Co4LaB4 in #86 / r2SCAN / crystal density 7.23 g/cc / ΔE vs. competing phases 15 meV per atom / cohesive energy of the solid 5.65 eV atom⁻¹ / density of states at the Fermi energy 0.22 per eV per atom
ZrHfSe3 in #12 / r2SCAN / crystal density 7.34 g/cc / ΔE vs. competing phases 46 meV per atom / cohesive energy of the solid 5.44 eV atom⁻¹ / density of states at the Fermi energy 0.49 per eV per atom
AlOsNaH6 in #216 / r²SCAN+rVV10 / crystal density 5.06 g/cc / ΔE vs. competing phases 271 meV per atom / cohesive energy of the solid 3.03 eV atom⁻¹
half-Heusler RuTiSb / r²SCAN+rVV10 / crystal density 7.89 g/cc / cohesive energy of the solid 5.33 eV atom⁻¹ / density of states at the Fermi energy 1.004 per eV per atom
Cu2La3 in #127 / r2SCAN / crystal density 6.72 g/cc / cohesive energy of the solid 3.99 eV atom⁻¹ / density of states at the Fermi energy 1.063 per eV per atom
SrGa2Se4 in Cccm / r2SCAN / crystal density 4.73 g/cc / ΔE vs. competing phases 6 meV per atom / cohesive energy of the solid 3.75 eV atom⁻¹
Sn2AuCu in #164 / r2SCAN / crystal density 10.00 g/cc / ΔE vs. competing phases -14 meV per atom / cohesive energy of the solid 3.54 eV atom⁻¹ / density of states at the Fermi energy 0.32 per eV per atom
Ga2ZnMo in #139 / r2SCAN / crystal density 8.57 g/cc / cohesive energy of the solid 3.35 eV atom⁻¹ / density of states at the Fermi energy 0.087 per eV per atom
Pb2CaCl6 in #71 / r²SCAN+rVV10 / crystal density 4.57 g/cc / ΔE vs. competing phases 39 meV per atom / cohesive energy of the solid 3.68 eV atom⁻¹
SnLiP in #160 / r2SCAN / crystal density 3.57 g/cc / cohesive energy of the solid 3.12 eV atom⁻¹
LaP3 in C2/m / r2SCAN / crystal density 4.70 g/cc / cohesive energy of the solid 4.37 eV atom⁻¹ / density of states at the Fermi energy 0.427 per eV per atom
Li9Lu in R-3m, no spin / r2SCAN / crystal density 1.82 g/cc / cohesive energy of the solid 1.75 eV atom⁻¹ / density of states at the Fermi energy 0.586 per eV per atom